DFT-HSE06 run on β-Si3N4 (P63/m, no. 176), As-for-Si substitution, charge 0, spin 1/2, about Cs symmetry, nucleus: N with 2 Si at 1.73 Å and 1 As at 1.84 Å, 1.84 Å from the atom with the most spin (remark: this charge is never the stable one) finished: ¹⁴N isotropic hyperfine coupling constant = 32.2 MHz, axial part b of the ¹⁴N hyperfine interaction (A∥ = a_iso + 2b) = 3.49 MHz, ¹⁴N quadrupole coupling constant e²qQ/h = -3.06 MHz, EFG asymmetry parameter η = 0.78, local spin population from Voronoi analysis = 0.068 electrons, s-orbital spin population in the atom's PAW sphere = 0.011 electrons